{"compound": "C2H5N2Cl", "space_group": "Cmc21", "method": "r2SCAN+rVV10", "electron effective mass along b [m₀]": 1.5, "electron effective mass me* along the c direction [m₀]": 5.3, "electron effective mass along a [m₀]": 5.5}
{"compound": "Hf3TaGa2", "space_group": "Fmm2", "method": "DFT (r2SCAN)", "mean Bader atomic volume of hafnium [Å^3]": 16.8, "mean Bader atomic volume of tantalum [Å^3]": 22.8, "mean Bader atomic volume of gallium [Å^3]": 19.6}
{"compound": "Pb2Zr3Se8", "space_group": "C2/m", "method": "r2SCAN+rVV10", "mean atomic volume [A^3/atom]": 28.4}
{"compound": "AcCdCr2O8", "space_group": "I-4m2", "method": "r2SCAN+U", "mh (∥ ab) [m₀]": 13, "hole effective mass along the c axis [m₀]": 11}